Simulation summary

Formula	Space group	Case	Method	Remark	Result	experiment
Ba2AlTe4	P2_1/m, no. 11	-	r2SCAN+D3(BJ)	doubtful	density of states within about 0.4 eV of the Fermi energy 0.033 states/eV per atom	-
ScZrGa4	F-43m	W substituting for Zr, 1 in 4	DFT-PBEsol	-	density of states within about 0.4 eV of the Fermi energy 0.374 states/eV per atom	-
Bi4SeS2	C2/m, no. 12	-	N12	-	density of states within about 0.4 eV of the Fermi energy 0.225 states/eV per atom	-
RhPdCu6	P4/mmm, no. 123	neutral vacancy on the Cu sublattice (V_Cu) (next to 8 Cu and 4 Pd), supercell size: 32 atoms	DFT-HSE06	-	density of states within about 0.4 eV of the Fermi energy 0.365 states/eV per atom	-
double perovskite Sr2CoMoO6	I4/m, no. 87	Na incorporated on the Sr sublattice (Na_Sr), substituted fraction x = 1/6	DFT-r2SCAN	not the ground state; doubtful: two programs disagree under PBEsol	density of states within about 0.4 eV of the Fermi energy 0.183 states/eV per atom; degree of spin polarisation around EF -95.51 %; net spin magnetization integrated over the cell 10 μ_B	-
φ-AgIn2	I4/mcm, no. 140	Ta incorporated on the In sublattice (Ta_In), substituted fraction x = 1/16	DFT-r2SCAN	-	density of states within about 0.4 eV of the Fermi energy 0.435 states/eV per atom	-
C11b Cr2Al	I4/mmm, no. 139	Ni incorporated on the Cr sublattice (Ni_Cr), substituted fraction x = 1/18	DFT-PBEsol	-	density of states within about 0.4 eV of the Fermi energy 0.725 states/eV per atom	-
LaCuPdSb2	Cmme, no. 67	Si incorporated on the Sb sublattice (Si_Sb) (4-fold site), substituted fraction x = 1/12	r2SCAN+SOC	-	density of states within about 0.4 eV of the Fermi energy 0.400 states/eV per atom	-
GeSi3C	R3m, no. 160	Ga incorporated on the Si sublattice (Ga_Si) (site 3 of 6), substituted fraction x = 1/18	DFT (LDA)	-	density of states within about 0.4 eV of the Fermi energy 0.133 states/eV per atom	-
TaMoN	P4/nmm, no. 129	-	r2SCAN+SOC	-	density of states within about 0.4 eV of the Fermi energy 0.268 states/eV per atom	-
HfTi2Te6	P-31m, no. 162	-	r2SCAN+rVV10	-	density of states within about 0.4 eV of the Fermi energy 0.443 states/eV per atom	-
Fe3O4	Amm2	-	vdW-DF2	-	density of states within about 0.4 eV of the Fermi energy 0.657 states/eV per atom; maximum local spin moment 3.518 μ_B	Fe3O4 (Fd-3m): ordered moment 3.7 μB (powder, for Fe, 298 K, B (octahedral) site, room temperature uncertain)
YCuMnGe2	I-4m2, no. 119	neutral vacancy on the Mn sublattice (V_Mn), supercell size: 25 atoms	DFT-r2SCAN	-	density of states within about 0.4 eV of the Fermi energy 0.379 states/eV per atom; degree of spin polarisation around EF -27.54 %; net spin magnetization integrated over the cell 15.28 μ_B; maximum local spin moment 3.711 μ_B	-
Ta3MoSi2C6	P3m1, no. 156	N incorporated on the C sublattice (N_C) (site 5 of 6), substituted fraction x = 1/24	DFT-r2SCAN	-	density of states within about 0.4 eV of the Fermi energy 0.370 states/eV per atom	-
Sr6AgCu	P-31c, no. 163	Pt incorporated on the Ag sublattice (Pt_Ag), substituted fraction x = 1/4	DFT-r2SCAN	-	density of states within about 0.4 eV of the Fermi energy 0.846 states/eV per atom	-
SrAg2Si2	I4/mmm, no. 139	neutral vacancy on the Sr sublattice (V_Sr), supercell size: 25 atoms	DFT (LDA)	-	density of states within about 0.4 eV of the Fermi energy 0.366 states/eV per atom	-
RuScK₂O₆	#225	rubidium incorporated on the potassium sublattice, substitution level 1/8	DFT-HSE06	-	density of states within about 0.4 eV of the Fermi energy 0.326 states/eV per atom	-
La3Sb	Pm-3m, no. 221	Ge incorporated on the Sb sublattice (Ge_Sb), substituted fraction x = 1/8	DFT-HSE06	-	density of states within about 0.4 eV of the Fermi energy 0.961 states/eV per atom	-
La5Ni5Cu2	C2/m	Y substituting for La (11-fold site), 1 in 15	DFT-r2SCAN	-	density of states within about 0.4 eV of the Fermi energy 0.663 states/eV per atom	-
Hf2CN	R3m	neutral N vacancy, 28-atom cell	DFT-PBEsol	-	density of states within about 0.4 eV of the Fermi energy 0.400 states/eV per atom	-
NiAs-type NbS	P6_3/mmc, no. 194	W incorporated on the Nb sublattice (W_Nb), substituted fraction x = 1/24	DFT-PBEsol	-	density of states within about 0.4 eV of the Fermi energy 0.608 states/eV per atom	-
Sr2CuSi	R3m	neutral Sr vacancy (site 2 of 2), 28-atom cell	DFT-HSE06	-	density of states within about 0.4 eV of the Fermi energy 0.517 states/eV per atom	-
Cu7P	Fm-3m	neutral H interstitial, 32-atom cell	PBEsol+D3(BJ)	-	density of states within about 0.4 eV of the Fermi energy 0.287 states/eV per atom	-
Ca4HfNb3N8	R-3m, no. 166	neutral vacancy on the Nb sublattice (V_Nb), supercell size: 32 atoms	DFT-PBEsol	doubtful: this method may have relaxed the cell to another structure than the given one	density of states within about 0.4 eV of the Fermi energy 0.267 states/eV per atom	-
La4PdAg3	P4/mmm, no. 123	Li incorporated on the Ag sublattice (Li_Ag) (14-fold site), substituted fraction x = 1/12	DFT-PBEsol	-	density of states within about 0.4 eV of the Fermi energy 1.012 states/eV per atom	-
BaIr2BAs	I4mm, no. 107	P incorporated on the As sublattice (P_As), substituted fraction x = 1/5	vdW-DF-C09	-	density of states within about 0.4 eV of the Fermi energy 0.324 states/eV per atom	-
Ru2Co3NiAl6	Pmmm, no. 47	neutral vacancy on the Al sublattice (V_Al) (next to 6 Al, 4 Co and 4 Ru), supercell size: 24 atoms	DFT-HSE06	-	density of states within about 0.4 eV of the Fermi energy 0.331 states/eV per atom	-
TiTaCo3Cu	R3m, no. 160	neutral Ti-on-Ta antisite defect (Ti_Ta), supercell size: 24 atoms	AM05	-	density of states within about 0.4 eV of the Fermi energy 1.361 states/eV per atom	-
BaSrPd2Ga2	P-3m1, no. 164	Sn incorporated on the Ga sublattice (Sn_Ga), substituted fraction x = 1/8	HISS	-	density of states within about 0.4 eV of the Fermi energy 0.584 states/eV per atom	-
PdSn4	C2/m, no. 12	Pt incorporated on the Pd sublattice (Pt_Pd), substituted fraction x = 1/6	rev-vdW-DF2	-	density of states within about 0.4 eV of the Fermi energy 0.442 states/eV per atom	-
Nb2MnFe2Al	Cmcm, no. 63	-	DFT-r2SCAN	-	density of states within about 0.4 eV of the Fermi energy 0.701 states/eV per atom; degree of spin polarisation around EF 20.81 %; GH 107.5 GPa; Young's modulus (Voigt–Reuss–Hill average) 267.9 GPa; maximum local spin moment 2.131 μ_B; enthalpy of mixing ΔH_mix from the P63/mmc end members Nb2Mn3Al and Nb2Fe3Al -21.93 meV/atom	-
Cu3Au-type Ni3Sn	-	As incorporated on the Sn sublattice (As_Sn), substituted fraction x = 1/8	rSCAN	-	density of states within about 0.4 eV of the Fermi energy 0.692 states/eV per atom	-